DFT results

compound	space group	method	result
Y₃Sc₂GaN₆ (yttrium scandium gallium nitride)	P4/mmm	HSE12	elastic stiffness coefficient c33 363.7 GPa; elastic stiffness coefficient c44 147.5 GPa; Poisson's ratio (Hill) 0.206; vL (polycrystal) 8.243 km/s; aggregate shear-wave velocity VS 5.017 km/s; Debye temperature ΘD from the average sound velocity 705.8 K
TiTaSb	I4/mmm	DFT (PBEsol)	elastic stiffness coefficient c33 285.5 GPa; elastic stiffness coefficient c44 31.08 GPa; Poisson's ratio (Hill) 0.378